First-principles data

r2SCAN meta-GGA predicts that HfTiV2Si2 [Pmma] has a density of 7.03 g/cm³, an energy above competing phases of 17 meV/atom, a cohesive energy of 5.69 eV/atom and a states at Fermi level of 0.46 per eV per atom.

r2SCAN meta-GGA gives La2MgPtO6 [P21/c] a net moment of 0.00 μB/atom.

r²SCAN+rVV10 predicts that ZnThN2 [R-3m, #166] has a density of 9.27 g/cm³, an energy above competing phases of 59 meV/atom and a cohesive energy of 5.49 eV/atom.

r2SCAN meta-GGA predicts that MgGa3GeN5 [Cmc2_1, #36] has a density of 5.42 g/cm³, an energy above competing phases of 32 meV/atom and a cohesive energy of 4.46 eV/atom.

Measurements on TiO2 (rutile, P42/mnm) find a density of 4.26 g/cm³ (white pigment). DFT (PBEsol) predicts that TiO2 [I4/m, #87] has a density of 3.89 g/cm³ and an energy above competing phases of 47 meV/atom.

r2SCAN meta-GGA gives LiPrCo26Ni14Al4B12 [R3m, #160] a shear modulus of 98 GPa and a Young's modulus of 255 GPa.

HSE06 hybrid DFT gives KS9 [P2_1, #4] a calculated band gap of 2.58 eV.

r2SCAN meta-GGA gives Ti2CrC3 [P63/mmc] a volume of 9.4 Å³/atom.

r2SCAN meta-GGA gives RaH2 [Fm-3m, #225] a density of 5.37 g/cm³, an energy above competing phases of 35 meV/atom and a cohesive energy of 2.55 eV/atom.

the study of doping limits (r²SCAN, against HSE06's band edges) gives Ba6Lu2Al4O15 [P2/c, #13] a n-type doping limit below the conduction-band bottom of 0.32 eV and a p-type doping limit above the valence-band top of 1.08 eV.

r²SCAN+U predicts that Ca4Ni4MoO3(PO4)(P2O7)3 [P1, #1] has a largest atomic moment of 1.75 μB, a magnetisation of 0.02 T and a lead of parallel spins over the best other order of -21 meV per magnetic atom.

r2SCAN meta-GGA predicts that Hf3Pt2CuInSn2 [Imm2] has a net moment of 0.00 μB/atom.